Computed values

When the (11-20) surface of CsBr3 in R-3m (6.4 Å film) is calculated with HSE06, the mean distance to the nearest neighbour is 2.830 Å, the distance between the film's outermost nuclei is 3.835 Å and the shortest distance between two atoms is 2.548 Å.
We ran r2SCAN on a neutral Hf vacancy (8-fold site) in Hf5Pt3 in P63/mcm (32-atom cell, Pt-rich) and found that its formation energy is -0.56 eV.
When a neutral Au-on-Rh antisite in Sc3RhAu2 in P4/mmm (24-atom cell) is calculated with HSE06, the density of states within about 0.4 eV of the Fermi level is 0.473 states/eV per atom.
We ran r2SCAN on Cl(B) in BaIr2B2 in No. 139 (site fraction 1/10) and found that its lattice constant a is 4.017 Å, its lattice constant c is 11.51 Å, its mean distance from the doped site to its 4 nearest neighbours is 2.857 Å and its change in volume per atom is 4.267 %.
We ran PBEsol on LaGaSbBi in No. 20 and found that its volume is 27.9 Å³/atom.
When the Ca3YHf2As6(010) surface in No. 12 (5.9 Å slab) is calculated with PBEsol, the work function is 4.43 eV.
When Sr2Pt4GeSb3 in No. 115 is calculated with r2SCAN, the lattice constant a is 4.629 Å, the lattice constant c is 10.49 Å, the density is 10.30 g/cm³, the mean distance to the nearest neighbour is 2.814 Å and the mean distance from Sr to its 18 nearest neighbours is 3.559 Å.
We ran PBEsol on YFe4P10Se2 in No. 44 (dopants on nearby sites) and found that its density of states within about 0.4 eV of the Fermi level is 0.199 states/eV per atom and its interaction energy of the pair (negative for attraction) is 0.884 eV.